We ran r2SCAN ΔSCF on r2SCAN+rVV10 geometries on a Ti atom (in ClTi; bonded to Cl, and to 3 O of the surface) of the adsorbed product of the step O-H* + (O)2TiCl2* → (O)3TiCl* + HCl (earlier: TiCl4 binds at O-H and loses Cl as HCl, then the grafted group loses Cl as HCl to another O-H) on hydroxyl-covered (0001) face of alpha-Al<sub>2</sub>O<sub>3</sub> bearing 15.3 bridged OH groups per square nanometre (coverage = 0.73/nm2) (remark: its lab check passed, but had no case like this; its calibration, in a metal, may not carry over; the product may have lower forms; less sure, as electrons probably drifted into a level that the hole pulls down; less sure for a transition metal in a compound) and found that its E<sub>B</sub>(Ti 2p3/2) (adsorbate-free surface E<sub>vac</sub> = 0, calibrated to one experimental line) is 461.24 eV.

We ran PBEsol ΔSCF on r2SCAN+rVV10 geometries on a surface Ti atom (bonded to 5 O, and to N of the adsorbate; 0.7 Å below the adsorbate-free surface's top heavy atom) beside intact adsorbed HNMe2 on pristine anatase TiO<sub>2</sub>(101) (coverage = 0.86/nm2) (remark: its calibration, in a metal, may not carry over; less sure for a transition metal in a compound) and found that its E<sub>B</sub>(Ti 2p3/2) (adsorbate-free surface E<sub>vac</sub> = 0, calibrated to one experimental line) is 462.92 eV.

We ran PBEsol ΔSCF on r2SCAN geometries on a Ti atom (bonded to 5 N at 2.08 to 2.17 Å and 1 O at 2.09 Å; bonded to the added O; 4.4 Å into the electrode from the electrode's other outer plane) at interstitial O (2.4 Å into the electrode from the electrode's outer plane) in a stack of monoclinic HfO<sub>2</sub>(010) sandwiched between TiN(001) electrodes with an excess of 7.5 O atoms/nm² (remark: atoms' shifts narrowly missed their lab check; one small model of the interface; includes a wider rearrangement of the stack) and found that its Ti 2p3/2 XPS peak position in binding energy (E<sub>F</sub> = 0, calibrated to one measured peak) is 455.58 eV, its ΔE<sub>B</sub>(Ti 2p) relative to the electrode-interior average without the defect is 0.00 eV, its Ti 2p initial-state shift with respect to the average binding energy in the electrode interior of the defect-free stack is 0.10 eV and its total minus initial-state Ti 2p core-level shift, both measured from the mean line inside the electrode in the defect-free model is -0.10 eV.

When a Ti atom (bonded to 4 O, and to Si of the surface) of intact adsorbed Ti(OiPr)4 on NiSi(010) (clean surface, Pnma indexing, b = shortest axis) (coverage = 0.44/nm2) is calculated with PBEsol ΔSCF on r2SCAN+rVV10 geometries (remark: its lab check passed, but had no case like this; the thin slab distorts; the surface is metastable, as it has a lower form; partly dissociated, with a bond stretched by over 18%; its calibration, in a metal, may not carry over; less sure for a transition metal in a compound), the BE(Ti 2p3/2) relative to the Fermi edge with single-line experimental calibration is 455.63 eV.